Simulation summary

Crystal  Space group  Case  Functional  Remark  Result
SiO2/4H-SiC stack with (0001) and (000-1) interfaces  -  C atom (bonded to 4 Si at 1.86 to 1.93 Å; 2.1 Å from the defect's centre; 6.3 Å into the 4H-SiC from the interface at the Si face (0001) of 4H-SiC) at a Si vacancy (charge -2; 5.8 Å into the 4H-SiC from the interface at the Si face (0001) of 4H-SiC) in a stack  r2SCAN ΔSCF on HSE06 geometries  atoms' shifts narrowly missed their lab check; one small model of the interface  C 1s binding energy shift with respect to the average in the interior of defect-free 4H-SiC -1.26 eV
silylated SiO2 (α-cristobalite, (101) face) with 2.4 –OSi(CH₃)₃ and 2.4 residual OH per nm²  -  C atom (in a molecule with no bond to the surface; bonded to 3 H and C; one of 2 alike) of intact adsorbed iPrOH, coverage 0.61 per nm²  HSE06 ΔSCF on r2SCAN+rVV10 geometries  not checked against measurements; one of several forms of this termination  C 1s CLS referenced to C bonded to 3 H and C in the free iPrOH molecule, mean of 2 such atoms -0.95 eV
adsorbate-free W(110)  -  C atom (bonded to H and 2 C, and to 2 W of the surface; C-C 1.46 to 1.47 Å, C-surface W 2.43 to 2.45 Å; one of 2 alike) of intact adsorbed PhSH, coverage 0.88 per nm²  RPBE ΔSCF on r2SCAN+rVV10 geometries  not checked against measurements; at best metastable, as a reacted form is lower  core-level C 1s binding-energy shift (relative to C bonded to H and 2 C in gaseous PhSH, which has several such atoms, after adding the adsorbate-free surface's work function) -0.74 eV
hydroxylated α-Al2O3(0001), with 15.3 bridging OH per nm²  -  C atom (in a molecule with no bond to the surface; bonded to N and 2 C; C-N 1.37 Å, C-C 1.40 to 1.41 Å) of intact adsorbed benzotriazole, coverage 0.73 per nm²  HSE06 ΔSCF on r2SCAN+rVV10 geometries  not checked against measurements  core-level C 1s binding-energy shift (relative to C bonded to N and 2 C in gaseous benzotriazole, 1.38, 1.40 and 1.41 Å from its heavy neighbours) -1.12 eV
adsorbate-free Ru(0001)  -  C atom (in C2H6N; bonded to 3 H and N; one of 2 alike) of the adsorbed product of the step SiMe3(NMe2) → SiMe3* + NMe2*, coverage 0.99 per nm²  r2SCAN ΔSCF on r2SCAN+rVV10 geometries  not checked against measurements; the product may have lower forms  core-level C 1s binding-energy shift (relative to C bonded to 3 H and N in gaseous SiMe3(NMe2), after adding the adsorbate-free surface's work function) -0.84 eV; initial-state C 1s CLS (ref.: C bonded to 3 H and N in gas-phase DMATMS, work function Φ of the adsorbate-free surface added) 1.89 eV
HfO2 (amorphous, 6.7 surface OH per nm²)  -  C atom (in CH3Cl2Si; bonded to 3 H and Si) of reacted SiMeCl3 (split into CH3Cl2Si (on O) and Cl (on Hf)), coverage 0.84 per nm²  HSE06 ΔSCF on r2SCAN+rVV10 geometries  not checked against measurements; one small patch, and a learned potential made the glass; other products may be lower  core-level C 1s binding-energy shift (relative to C bonded to 3 H and Si in gaseous SiMeCl3) -1.84 eV
bare Co(0001)  -  C atom (bonded to H and 2 C, and to 3 Co of the surface; one of 2 alike) of intact adsorbed Mo(C6H6)2, coverage 1.19 per nm²  RPBE ΔSCF on r2SCAN+rVV10 geometries  not checked against measurements; partly dissociated, with a bond stretched by over 18%  core-level C 1s binding-energy shift (relative to C bonded to H, 2 C and Mo in gaseous Mo(C6H6)2, after adding the adsorbate-free surface's work function) -0.46 eV
bare (001) surface of C54-TiSi2  -  C atom (in CH3AlCl2; bonded to 3 H and Al, and to Ti of the surface) of reacted AlMeCl2 (inserted into a surface bond), coverage 0.64 per nm²  RPBE ΔSCF on r2SCAN+rVV10 geometries  not checked against measurements; the thin slab distorts; the surface is metastable, as it has a lower form; other products may be lower  core-level C 1s binding-energy shift (relative to C bonded to 3 H and Al in gaseous AlMeCl2, after adding the adsorbate-free surface's work function) -2.64 eV
4H-SiC  P63mc  silicon-site scandium neighboring interstitial fluorine (Sc_Si–F_i), 4H polytype, charge -2, on the Si site with 4 C at 1.88 to 1.89 Å, atom: C with 3 Si at 1.77 to 1.87 Å, 1 Sc at 2.15 Å and 1 F at 2.25 Å, 2.1 Å from the defect  PBEsol ΔSCF on r2SCAN geometries  such values missed their lab check  C 1s XPS chemical shift vs. the equivalent site in the defect-free crystal -2.06 eV; ΔEB(C 1s) relative to the perfect-crystal C site average -2.09 eV
InGaZnO4 (amorphous, 6.9 surface OH per nm²)  -  C atom (in C2H5Ga; bonded to 2 H, C and Ga) of the adsorbed product of the step O-H* + O-GaEt2* → (O)2GaEt* + C2H6 (earlier: GaEt3 binds at O-H and loses Et as C2H6), coverage 0.86 per nm²  r2SCAN ΔSCF on r2SCAN+rVV10 geometries  not checked against measurements; one small patch, and a learned potential made the glass; the surface is metastable, as it has a lower form; the product may have lower forms  C 1s core-level shift vs. C bonded to 2 H, C and Ga in gas-phase GaEt3 -0.75 eV; ΔEi for C 1s relative to C bonded to 2 H, C and Ga in gaseous GaEt3 0.20 eV; final-state (screening) part of the C 1s shift (relative to C bonded to 2 H, C and Ga in gaseous GaEt3) -0.95 eV
hydroxylated anatase TiO2(001), with 4.7 terminal OH per nm²  -  C atom (in C9H21O6Ti; bonded to H, O and 2 C; one of 2 alike) of the adsorbed product of the step O-Ti(OiPr)3* + O3 → O-Ti(OiPr)2(OCMe2-OOOH)* (earlier: Ti(OiPr)4 binds at O-H and loses OiPr as iPrOH), coverage 0.78 per nm²  r2SCAN ΔSCF on r2SCAN+rVV10 geometries  not checked against measurements; the real surface's full reconstruction is left out; the product may have lower forms  core-level C 1s binding-energy shift (relative to C bonded to H, O and 2 C in gaseous Ti(OiPr)4) -0.46 eV; initial-state part of the C 1s shift (relative to C bonded to H, O and 2 C in gaseous Ti(OiPr)4) 0.48 eV
adsorbate-free Cu(111)  -  C atom (bonded to 3 C) of intact adsorbed (1,3-cyclohexadiene)(methylcyclopentadienyl)iridium, coverage 0.67 per nm²  r2SCAN ΔSCF on r2SCAN+rVV10 geometries  not checked against measurements; partly dissociated, with a bond stretched by over 18%  core-level C 1s binding-energy shift (relative to C bonded to 3 C and Ir in gaseous Ir(MeCp)(chd), after adding the adsorbate-free surface's work function) -1.47 eV; initial-state part of the C 1s shift (relative to C bonded to 3 C and Ir in gaseous Ir(MeCp)(chd), after adding the adsorbate-free surface's work function) 1.16 eV; final-state (screening) part of the C 1s shift (relative to C bonded to 3 C and Ir in gaseous Ir(MeCp)(chd), after adding the adsorbate-free surface's work function) -2.63 eV
gaseous dimethylcadmium (CdMe2)  -  C atom (bonded to 3 H and Cd; one of 2 alike), isolated molecule  all-electron r2SCAN ΔSCF on r2SCAN+rVV10 geometries  its lab check passed, but lacked some of these elements  EB(C 1s) − EB(C 1s of C bonded to 4 H in gas-phase CH4) -1.51 eV
distorted cubic TaN(100) without adsorbates  -  C atom (bonded to H and 2 C; one of 2 alike) of intact adsorbed pyrrole, coverage 0.65 per nm²  RPBE ΔSCF on r2SCAN+rVV10 geometries  not checked against measurements; the thin slab distorts; the surface is metastable, as it has a lower form; the slab is probably too thin, so it may be 0.4 eV off  core-level C 1s binding-energy shift (relative to C bonded to H and 2 C in gaseous pyrrole, after adding the adsorbate-free surface's work function) -2.05 eV
bare (100) face of TiN  -  C atom (in C6H14N; bonded to H, N and 2 C; one of 2 alike) of the adsorbed product of the step SiH3* → SiH2* + H* (earlier: SiH3(NiPr2) dissociates at its bond to NiPr2), coverage 0.86 per nm²  PBEsol ΔSCF on r2SCAN+rVV10 geometries  not checked against measurements; the product may have lower forms; the hole is probably overscreened in this small cell  core-level C 1s binding-energy shift (relative to C bonded to H, N and 2 C in gaseous SiH3(NiPr2), after adding the adsorbate-free surface's work function) -2.31 eV
bare GaN(10-10)  -  C atom (bonded to 2 H, C and Al; one of 2 alike) of intact adsorbed AlEt3, coverage 1.01 per nm²  HSE06 ΔSCF on r2SCAN+rVV10 geometries  not checked against measurements; at best metastable, as a reacted form is lower  binding-energy shift ΔEB of the C 1s level relative to C with 2 H, C and Al as neighbors in gaseous Et3Al -0.85 eV
gaseous pyrrole  -  C atom (bonded to H, N and C; one of 2 alike), isolated molecule  all-electron r2SCAN ΔSCF on r2SCAN+rVV10 geometries  -  EB(C 1s) − EB(C 1s of C bonded to 4 H in gas-phase CH4) -0.11 eV
β-Si3N4(0001) termination carrying 6.0 NH2 + 6.0 NH per nm²  -  C atom (in a molecule with no bond to the surface; bonded to 2 H, N and C; one of 4 alike) of intact adsorbed SiH2(NEt2)2, coverage 0.67 per nm²  PBEsol ΔSCF on r2SCAN+rVV10 geometries  not checked against measurements  ΔBE C 1s vs. C bonded to 2 H, N and C in SiH2(NEt2)2(g) -1.17 eV
bare Rh(111)  -  C atom (in CO; bonded to O, and to Rh of the surface) of reacted Cr(CO)6 (split into C4CrO4 (on Rh) and 2 × CO (on Rh)), coverage 1.01 per nm²  RPBE ΔSCF on r2SCAN+rVV10 geometries  not checked against measurements; other products may be lower  C 1s BE shift (adsorbate-free surface WF added, ref. C bound to O and Cr in Cr(CO)6 gas) -2.44 eV
bare (110) face of In0.5Ga0.5As  -  C atom (bonded to 3 H and O) of intact adsorbed MeOH, coverage 0.69 per nm²  r2SCAN ΔSCF on r2SCAN+rVV10 geometries  not checked against measurements; the alloy is an ordered stand-in; less sure, as electrons probably drifted into a level that the hole pulls down  C 1s XPS chemical shift from C bound to 3 H and one O in gaseous methanol -0.85 eV; final-state (screening) part of the C 1s shift (relative to C bonded to 3 H and O in gaseous MeOH) -2.04 eV
bare β-Ga2O3(010)  -  C atom (in C5H7O2; bonded to O and 2 C; one of 2 alike) of reacted acetylacetone (enol) (split into C5H7O2 (on Ga) and H (on O)), coverage 0.73 per nm²  HSE06 ΔSCF on r2SCAN+rVV10 geometries  not checked against measurements; the surface is metastable, as it has a lower form; other products may be lower; less sure, as electrons probably drifted into a level that the hole pulls down  C 1s binding energy shift referenced to the C bonded to O and 2 C in gas-phase Hacac, C-O bond length 1.25 Å, C-C bond lengths 1.43 to 1.50 Å 0.53 eV
hydroxylated h-La2O3(0001) with 10.0 OH nm⁻²  -  C atom (in CH3AlCl; bonded to 3 H and Al) of the adsorbed product of the step O-H* + AlMe2Cl → O-AlMeCl* + CH4, coverage 0.83 per nm²  HSE06 ΔSCF on r2SCAN+rVV10 geometries  not checked against measurements; one of several forms of this termination; the surface is metastable, as it has a lower form; the product may have lower forms; a little less sure, as it converged slowly  chemical shift of the carbon 1s binding energy relative to carbon bound to 3 H and Al in vapour-phase dimethylaluminium chloride -2.35 eV
bare GaAs(110)  -  C atom (in CH3O; bonded to 3 H and O) of the adsorbed product of the step MeOH → OMe* + H* (MeOH dissociates at a bond to H), coverage 0.74 per nm²  PBEsol ΔSCF on r2SCAN+rVV10 geometries  not checked against measurements; the product may have lower forms  C 1s XPS chemical shift from C bound to 3 H and one O in gaseous methanol -2.11 eV
Si(111) with a full monolayer of Cl, one bound to each top Si atom  -  C atom (in CF2; bonded to 2 F, and to Cl and Si of the surface) of reacted CF2 (turned into CClF2 (with Cl from the slab, on Si)), coverage 0.87 per nm²  HSE06 ΔSCF on r2SCAN+rVV10 geometries  not checked against measurements; other products may be lower  EB(C 1s) − EB(C 1s of C bonded to 2 F in gas-phase CF2) -3.46 eV
clean (111) facet of bixbyite-structured In2O3  -  C atom (in C3H9Si; bonded to 3 H and Si; C-Si 1.88 Å) of the adsorbed product of the step SiMe3(NMe2) → SiMe3* + NMe2*, coverage 0.56 per nm²  HSE06 ΔSCF on r2SCAN+rVV10 geometries  not checked against measurements; the product may have lower forms  XPS chemical shift of C 1s with respect to C bonded to 3 H and one Si in gaseous (dimethylamino)trimethylsilane -0.10 eV
(110) surface of molybdenum with a 2×1 superstructure of oxygen in threefold hollows at half-monolayer coverage  -  C atom (in C6H16NSi; bonded to H, N and 2 C; one of 2 alike) of reacted SiH3(NiPr2) (split into C6H16NSi (on O) and H (on Mo)), coverage 0.89 per nm²  PBEsol ΔSCF on r2SCAN+rVV10 geometries  not checked against measurements; other products may be lower; the hole is probably overscreened in this small cell  core-level C 1s binding-energy shift (relative to C bonded to H, N and 2 C in gaseous SiH3(NiPr2), after adding the adsorbate-free surface's work function) -0.39 eV
ZnO(10-10) (wurtzite), hydroxylated, with 3.0 terminal OH/nm², 3.0 bridging OH/nm² and 3.0 H2O/nm²  -  C atom (in C2H5S; bonded to 2 H, C and S) of reacted EtSH (split into C2H5S (on Zn) and H2O (with OH from the slab, with no bond to the surface)), coverage 0.75 per nm²  HSE06 ΔSCF on r2SCAN+rVV10 geometries  not checked against measurements; other products may be lower  C 1s binding energy shift referenced to C bonded to 2 H, C and S in gaseous ethanethiol -1.80 eV
Ir(111)-(2×2) with 0.25 ML of O in fcc sites  -  C atom (bonded to H, 2 C and Ir; one of 7 alike) of intact adsorbed (1,5-cyclooctadiene)(ethylcyclopentadienyl)iridium, coverage 0.98 per nm²  r2SCAN ΔSCF on r2SCAN+rVV10 geometries  not checked against measurements; the hole is probably overscreened in this small cell; a charge-transfer final state, so the main line may lie higher  core-level C 1s binding-energy shift (relative to C bonded to H, 2 C and Ir in gaseous Ir(EtCp)(cod), a mean over 7 such atoms, after adding the adsorbate-free surface's work function) 0.69 eV; final-state (screening) part of the C 1s shift (relative to C bonded to H, 2 C and Ir in gaseous Ir(EtCp)(cod), a mean over 7 such atoms, after adding the adsorbate-free surface's work function) -1.28 eV
adsorbate-free Al(111)  -  C atom (in C5H5; bonded to H and 2 C, and to Al of the surface) of the adsorbed product of the step RuCp2 → Ru(C5H5)* + C5H5*, coverage 0.91 per nm²  r2SCAN ΔSCF on r2SCAN+rVV10 geometries  not checked against measurements; the product may have lower forms  C 1s core-level shift relative to C bonded to H, 2 C and Ru in gas-phase RuCp2 (adsorbate-free surface's work function added) -1.76 eV; initial-state part of the C 1s shift (relative to C bonded to H, 2 C and Ru in gaseous RuCp2, after adding the adsorbate-free surface's work function) 0.38 eV; final-state (screening) part of the C 1s shift (relative to C bonded to H, 2 C and Ru in gaseous RuCp2, after adding the adsorbate-free surface's work function) -2.14 eV
Si0.5Ge0.5(100), with OH on each dimer's Si and H on its Ge, on alternate sides of the row  -  C atom (in C8H25HfN4; bonded to 3 H and N; C-N 1.44 Å; one of 6 alike) of reacted Hf(NMe2)4 (turned into C8H25HfN4 (with H from the slab, on O)), coverage 0.82 per nm²  PBEsol ΔSCF on r2SCAN+rVV10 geometries  not checked against measurements; one random arrangement of the alloy; other products may be lower  core-level C 1s binding-energy shift relative to C bonded to 3 H and N in gaseous Hf(NMe2)4, a mean over 8 such atoms -0.68 eV
diamond (C)  -  substitutional magnesium atom neighboring a substitutional tin atom (Mg_C–Sn_C), charge 0, atom: C with 3 C at 1.49 to 1.61 Å, 1 Mg at 1.85 Å and 1 Sn at 2.32 Å, 1.8 Å from the defect  PBEsol ΔSCF on r2SCAN geometries  such values missed their lab check; one k-point can split like atoms by about 0.3 eV  change in carbon 1s binding energy from its perfect-crystal value -1.71 eV
Pt(111)-(2×2) with 0.25 ML of O in fcc sites  -  C atom (in C5H4N; bonded to H and 2 C; 3.7 Å above the adsorbate-free surface's top heavy atom) of reacted pyridine (split into C5H4N (on O and Pt) and H (on Pt)), coverage 0.94 per nm²  r2SCAN ΔSCF on r2SCAN+rVV10 geometries  not checked against measurements; other products may be lower  core-level C 1s binding-energy shift (relative to C bonded to H and 2 C in gaseous pyridine, 1.39 and 1.39 Å from its heavy neighbours, after adding the adsorbate-free surface's work function) -0.83 eV; initial-state part of the C 1s shift (relative to C bonded to H and 2 C in gaseous pyridine, 1.39 and 1.39 Å from its heavy neighbours, after adding the adsorbate-free surface's work function) 1.19 eV; final-state (screening) part of the C 1s shift (relative to C bonded to H and 2 C in gaseous pyridine, 1.39 and 1.39 Å from its heavy neighbours, after adding the adsorbate-free surface's work function) -2.02 eV